First-principles data

ScZr₂N₃ (space group P6₃mc, hexagonal) was studied in r2SCAN, where its λ_ep⟨(ħω)²⟩ with the r²SCAN functional equals 519 meV² and its α²F-weighted log-average phonon energy from r2SCAN equals 39.1 meV.

Zr5Ge3 (space group P63/mcm) was studied in r2SCAN, where its λ_ep⟨(ħω)²⟩ with the r²SCAN functional equals 107 meV² and its α²F-weighted log-average phonon energy from r2SCAN equals 18.0 meV.

Within r2SCAN, NiPd₃Si₄ (space group P2₁/m, monoclinic) is found to have a λ_ep⟨(ħω)²⟩ with the r²SCAN functional of 188 meV² and an α²F-weighted log-average phonon energy from r2SCAN of 18.0 meV.